Computed values

We ran r2SCAN-D4//ωB97X-D3(BJ) on the gas-phase dissociative electron attachment e⁻ + SOBr2 → SBr2 + O⁻ (remark: not checked against measurements) and found that its thermochemical threshold energy at 0 K is 3.06 eV.

We ran ωB97M-V//ωB97X-D3(BJ) on the S⁻ + WO⁺ ion-pair channel of gas-phase WOS under electron impact (remark: not checked against measurements; a ground state's spin is unsure; spin-contaminated) and found that its thermochemical threshold energy at 0 K is 10.57 eV.

When the gas-phase dissociative electron attachment e⁻ + TaMeCl → TaMe⁻ + Cl is calculated with CCSD(T)//ωB97X-D3(BJ) (remark: not checked against measurements; a ground state's spin is unsure), the thermochemical threshold energy at 0 K is 4.08 eV.

When the ZrCl + Cl⁻ channel of DEA to gaseous ZrCl2 is calculated with r2SCAN-D4//ωB97X-D3(BJ) (remark: not checked against measurements; a ground state's spin is unsure), the thermochemical threshold energy at 0 K is 1.72 eV.

We ran PBE0-D3(BJ)//ωB97X-D3(BJ) on the gas-phase dissociative ionization e⁻ + AlBr3(SMe2) → AlBr2(SMe2)⁺ + Br + 2 e⁻ (remark: not checked against measurements) and found that its thermochemical threshold energy at 0 K is 10.42 eV.

We ran ωB97M-V//ωB97X-D3(BJ) on the gas-phase dissociative electron attachment e⁻ + SiMeF3 → SiF3 + CH3⁻ (remark: not checked against measurements) and found that its thermochemical threshold energy at 0 K is 4.39 eV.

We ran CCSD(T)//ωB97X-D3(BJ) on the gas-phase dissociative ionization e⁻ + ZnEt(OEt) → ZnEt⁺ + OEt + 2 e⁻ (remark: not checked against measurements; a structure keeps a stray imaginary mode) and found that its thermochemical threshold energy at 0 K is 10.83 eV.

When the gas-phase dissociative electron attachment e⁻ + AgMe → Ag⁻ + CH3 is calculated with ωB97M-V//ωB97X-D3(BJ) (remark: not checked against measurements), the thermochemical threshold energy at 0 K is 0.78 eV.

We ran PBE0-D3(BJ)//ωB97X-D3(BJ) on the gas-phase electron-impact dissociative ionization LiH + e⁻ → H⁺ + Li + 2e⁻ (remark: not checked against measurements) and found that its thermochemical threshold energy at 0 K is 15.80 eV.

We ran PBE0-D3(BJ)//ωB97X-D3(BJ) on the gas-phase dissociative ionization e⁻ + InMe2F → InMe2⁺ + F + 2 e⁻ (remark: not checked against measurements) and found that its thermochemical threshold energy at 0 K is 10.87 eV.

We ran B2GP-PLYP-D3(BJ)//ωB97X-D3(BJ) on the gas-phase dissociative electron attachment e⁻ + SbHBr2 → SbBr2 + H⁻ (remark: not checked against measurements) and found that its thermochemical threshold energy at 0 K is 1.96 eV.

When the gas-phase dissociative ionization e⁻ + TiH(NHMe)3 → Ti(NHMe)3⁺ + H + 2 e⁻ is calculated with B2GP-PLYP-D3(BJ)//ωB97X-D3(BJ) (remark: not checked against measurements), the thermochemical threshold energy at 0 K is 8.41 eV.

When the gas-phase electron–LuOCl collision process yielding the LuCl⁺ fragment ion, a neutral O atom and 2 free electrons is calculated with B2GP-PLYP-D3(BJ)//ωB97X-D3(BJ) (remark: not checked against measurements), the thermochemical threshold energy at 0 K is 12.52 eV.

When the MoH2Cl3 + Cl⁻ channel of DEA to gaseous MoH2Cl4 is calculated with B2GP-PLYP-D3(BJ)//ωB97X-D3(BJ) (remark: not checked against measurements; the neutral has a lower form), the thermochemical threshold energy at 0 K is -1.44 eV.

We ran ωB97M-V//ωB97X-D3(BJ) on the gas-phase ion-pair formation e⁻ + HfCpH2 → HfCpH⁺ + H⁻ + e⁻ (remark: not checked against measurements) and found that its thermochemical threshold energy at 0 K is 8.58 eV.

We ran r2SCAN-D4//ωB97X-D3(BJ) on the gas-phase dissociative ionization e⁻ + CaMe → Ca + CH3⁺ + 2 e⁻ (remark: not checked against measurements) and found that its thermochemical threshold energy at 0 K is 11.84 eV.